Calculated properties

TiCoNiCu in Pmmm was studied in WC, where its average DOS within approximately ±0.4 eV of the Fermi level equals 0.432 states/eV per atom.

Within rVV10, V3SrBa2O9 in P-3m1, no. 164 is found to have an average DOS within approximately ±0.4 eV of the Fermi level of 0.383 states/eV per atom.

An ultrathin sheet of TaZr2S6 was studied in r2SCAN+SOC (remark: doubtful), where its average DOS within approximately ±0.4 eV of the Fermi level equals 0.400 states/eV per atom.

A Cl(N) center in Zr8C5N3 in R-3m, no. 166 (1/6 substitution) was studied in GAM, where its average DOS within approximately ±0.4 eV of the Fermi level equals 0.278 states/eV per atom.

Within r2SCAN-L, InPdTi6 in Pm-3, no. 200 is found to have an average DOS within approximately ±0.4 eV of the Fermi level of 1.296 states/eV per atom.

A neutral Vac(Ag) center in AgMnSc2C in P4/mmm, no. 123 (30-atom host supercell) was studied in r2SCAN+rVV10 (remark: not the ground state), where its average DOS within approximately ±0.4 eV of the Fermi level equals 0.541 states/eV per atom, its spin polarization near the Fermi level equals -10.89 %, its cell spin magnetic moment equals 17.42 Bohr magnetons and its largest local magnetic moment (spin contribution) equals 3.259 Bohr magnetons.

A neutral Mg(i) center in NiY2Mg in P4/mmm, no. 123 (32-atom host supercell) was studied in DFT (r2SCAN), where its average DOS within approximately ±0.4 eV of the Fermi level equals 0.675 states/eV per atom.

Ni3Ti-type Pt3Ti was studied in MS-PBEl, where its average DOS within approximately ±0.4 eV of the Fermi level equals 0.491 states/eV per atom.

Within DFT (r2SCAN), an O(N) center in inverse perovskite InSc3N (1/8 substitution) is found to have an average DOS within approximately ±0.4 eV of the Fermi level of 0.493 states/eV per atom.

Within DFT (r2SCAN), a Sb(Zr) center in AlB2-type zirconium diboride in P6/mmm, no. 191 (with 6.25% antimony) is found to have an average DOS within approximately ±0.4 eV of the Fermi level of 0.112 states/eV per atom.

Within r2SCAN+SOC, Al4Ga2AuLa in P4/mmm, no. 123 is found to have an average DOS within approximately ±0.4 eV of the Fermi level of 0.225 states/eV per atom.

A Ti(V) center (next to 3 Ge and 7 Si) in Mo2V2Ge3Si5 in Amm2, no. 38 (1/6 substitution) was studied in rev-vdW-DF2, where its average DOS within approximately ±0.4 eV of the Fermi level equals 0.360 states/eV per atom.

InPdTiMg in P4mm, no. 99 was studied in r2SCAN+rVV10, where its average DOS within approximately ±0.4 eV of the Fermi level equals 0.729 states/eV per atom.

A neutral Po vacancy in LaPo in Fm-3m (32-atom cell) was studied in rev-vdW-DF2, where its average DOS within approximately ±0.4 eV of the Fermi level equals 0.697 states/eV per atom.

MoSi in P4/nmm, no. 129 was studied in SG4, where its average DOS within approximately ±0.4 eV of the Fermi level equals 0.363 states/eV per atom.

Within hybrid DFT (HSE06), a Sb(Ge) center (next to 1 Ge, 4 Hf and 4 Ta) in Ta3Hf2Ge4 in P2_1/c, no. 14 (1/16 substitution) is found to have an average DOS within approximately ±0.4 eV of the Fermi level of 0.323 states/eV per atom.

Within hybrid DFT (HSE06), a neutral Nb interstitial in BaNb5O8 in P4/m (28-atom cell) is found to have an average DOS within approximately ±0.4 eV of the Fermi level of 0.150 states/eV per atom.

Within r2SCAN-L, TaTi5Sb2 in P-4m2, no. 115 is found to have an average DOS within approximately ±0.4 eV of the Fermi level of 1.365 states/eV per atom.

Within DFT-PBEsol, a neutral He(i) center in HfY2P3 in P-3m1, no. 164 (24-atom host supercell) is found to have an average DOS within approximately ±0.4 eV of the Fermi level of 0.246 states/eV per atom.

A neutral Vac(Pd) center (site 3 of 5) in In3Pd12Co in P4/mmm, no. 123 (32-atom host supercell) was studied in DFT-PBEsol, where its average DOS within approximately ±0.4 eV of the Fermi level equals 0.903 states/eV per atom, its spin polarization near the Fermi level equals -21.04 %, its cell spin magnetic moment equals 5.99 Bohr magnetons and its largest local magnetic moment (spin contribution) equals 2.063 Bohr magnetons.

ZrCo2Si2 in I4/mmm, no. 139 was studied in optPBE-vdW, where its average DOS within approximately ±0.4 eV of the Fermi level equals 0.605 states/eV per atom.

Within optPBE-vdW, Cu3BiS4 in P-43m is found to have an average DOS within approximately ±0.4 eV of the Fermi level of 0.677 states/eV per atom.

A F(B) center in Ta3B2 in P4/mbm, no. 127 (1/12 substitution) was studied in r2SCAN+SOC, where its average DOS within approximately ±0.4 eV of the Fermi level equals 0.277 states/eV per atom.

Within HISS, Sn substituting for Ge in Ti4GeN3 in P63/mmc (25% Sn) is found to have an average DOS within approximately ±0.4 eV of the Fermi level of 0.355 states/eV per atom.